Calculated properties

r²SCAN predicts that ZrTiO4 (C2/m) (+3% uniaxial strain parallel to [001]) has a volume of 13.5 Å³ per atom. PBE+U gives KCo2F5 (Imma) a largest spin moment on one atom of 2.790 μB. SevenNet-0 (machine-learned potential) gives GaAgU (P6_3/mmc) a bulk modulus of 67 GPa. WC gives SnIr2Mn (Fm-3m) (same cell size and shape as MnIr2Ga) a net moment of 1.18 μB per atom.